Calculated properties

According to r2SCAN+rVV10, the reaction O-HfCl(OH)2* + H2O → O-Hf(OH)3* + HCl (co-reactant's ligand exchange; following O-H* + HfCl4 → O-HfCl3* + HCl and then O-HfCl3* + H2O → O-HfCl2(OH)* + HCl and then O-HfCl2(OH)* + H2O → O-HfCl(OH)2* + HCl; the grafted Hf is bonded to one O and one OH of the surface) on α-cristobalite SiO2(101) with 4.9 single silanols per nm² (1.63 nm² cell) (remark: not checked against measurements) has a reactant adsorption energy (negative if bound) of -0.82 eV, a reaction energy from separated reactants to separated products of 0.39 eV, a ΔE_rxn from the separated reactants to the adsorbed products, prior to desorption of -0.02 eV and an E_des of the gaseous product of 0.41 eV. According to RPBE//r2SCAN+rVV10, the etch step (*N)2(*NH)Si(NH2) + COF2(g) → (*N)2(*NH)SiF + NH2(COF)(g) (COF2 replacing NH2) on β-Si3N4(0001) surface with 6.0 NH2 and 6.0 NH groups per nm² (1.50 nm² cell) (remark: not checked against measurements) has a reactant adsorption energy before reaction (negative means binding) of 0.11 eV, a reaction energy from the separated reactants to the separated products of -1.73 eV, a ΔE_rxn (separated reactants → adsorbed products, before desorption) of -1.85 eV and a desorption energy (E_des) of the gas-phase product of 0.12 eV. At the ωB97M-V//r2SCAN+rVV10 level, the reaction GeH4(g) + Cl* → H* + GeH3Cl(g) (exchange with a surface group; the two bonds swap partners) at a surface Ge atom on Ge(110) surface with Cl termination (1.36 nm² cell) (remark: not checked against measurements; includes the strain of a crowded layer) shows a reactant adsorption energy (negative if bound) of -0.22 eV, a reaction energy from separated reactants to separated products of -0.37 eV and a ΔE_rxn from the separated reactants to the adsorbed products, prior to desorption of 0.70 eV. At the r2SCAN+rVV10 level, the reaction AsH3(g) → AsH2* + H* (dissociative adsorption) at the two atoms of one dimer (bare As and bare As) on clean (001) surface of GaAs in the c(4×4)β structure (the dimer is the middle one of its block, 1.28 nm² cell) (remark: not checked against measurements) shows a reactant adsorption energy (negative if bound) of -0.27 eV. According to rev-vdW-DF2//r2SCAN+rVV10, the etch step (*O)2(*SiF)SiF + HF(g) → (*O)(*SiF)SiF2 + *OH (HF breaking the Si-O back bond; O inserted in two of its back bonds) on (100) silicon with a 2×1 dimer reconstruction and every dimer atom singly F-terminated (1.18 nm² cell) (remark: not checked against measurements) has an E_ads of the reactant (negative if bound) of -0.30 eV and an energy of reaction (infinitely separated reactants to product) of -0.59 eV. According to rev-vdW-DF2//r2SCAN+rVV10, the reaction O-H* + MoO2Cl2 → O-MoO2Cl* + HCl (first ligand exchange) on OH/H-terminated AlN(10-10), with one OH per surface Al and one H per surface N (0.93 nm² cell) (remark: not checked against measurements) has a reactant adsorption energy (negative if bound) of -1.28 eV, a reaction energy from separated reactants to separated products of -0.33 eV, an energy of reaction from isolated reactants to isolated products, at the best site identified of -0.39 eV, a ΔE_rxn from the separated reactants to the adsorbed products, prior to desorption of -0.57 eV and an E_des of the gaseous product of 0.25 eV. According to rev-vdW-DF2//r2SCAN+rVV10, the reaction SiH3CH3(g) → SiH2CH3* + H* (dissociative adsorption; SiH2CH3 goes to the C atom and H to the Si atom) at an atom of a step's edge and a top atom bonded to it (bare C and bare Si) on otherwise H-covered 4H-SiC(0001) with bilayer steps (2.62 nm² cell) (remark: not checked against measurements) has a reactant adsorption energy (negative if bound) of -0.60 eV and an E_rxn (product vs. separated reactants) of -2.48 eV. According to r2SCAN+rVV10, the reaction B2H6(g) → BH3* + BH3(g) (dissociative adsorption; one BH3 stays on the Si atom) at the two atoms of one dimer (bare Si and bare P) on otherwise hydrogen-covered silicon (001)-(2×1) surface (2.36 nm² cell) (remark: not checked against measurements) has a reactant adsorption energy (negative if bound) of -0.22 eV, a reaction energy from separated reactants to separated products of 1.13 eV and an energy of reaction from isolated reactants to isolated products, at the best site identified of 0.80 eV. According to rev-vdW-DF2//r2SCAN+rVV10, the reaction O-H* + Si2Cl6 → O-Si(SiCl3)Cl2* + HCl (first ligand exchange; SiCl3 = trichlorosilyl) on monoclinic HfO2(-111) with hydroxyl coverages of 2.3 OH/nm² (terminal) and 2.3 OH/nm² (bridging) (1.31 nm² cell) (remark: not checked against measurements) has a reactant adsorption energy (negative if bound) of -1.25 eV, a reaction energy from separated reactants to separated products of -1.24 eV, a ΔE_rxn from the separated reactants to the adsorbed products, prior to desorption of -1.80 eV and an E_des of the gaseous product of 0.56 eV. According to rev-vdW-DF2//r2SCAN+rVV10, the reaction AlMe2(OiPr) → AlMe(OiPr)* + Me* (dissociative adsorption) on bare Ir(111) (1.02 nm² cell) (remark: not checked against measurements) has a reactant adsorption energy (negative if bound) of -2.38 eV, an E_rxn (product vs. separated reactants) of -2.32 eV and a reaction energy relative to the separated reactants, product at the best site found of -2.61 eV. At the HSE06-D3(BJ)//r2SCAN+rVV10 level, the reaction BH3(g) → BH2* + H* (dissociative adsorption) at the two atoms of one dimer (bare Ge and bare Ge) on clean 2×1 two-atomic-layer Ge film on Si(001) (2.36 nm² cell) (remark: not checked against measurements) shows a reactant adsorption energy (negative if bound) of -1.40 eV and an E_rxn (product vs. separated reactants) of -1.43 eV. At the r2SCAN+rVV10 level, the etch step CH3F(g) → CH3 (on 1 O) + F (on 1 Ti) (CH3F breaking its C-F bond) on clean anatase TiO2(101) (1.16 nm² cell) (remark: not checked against measurements) shows a reactant adsorption energy before reaction (negative means binding) of -0.66 eV and a product energy with respect to the separated reactants of -1.30 eV.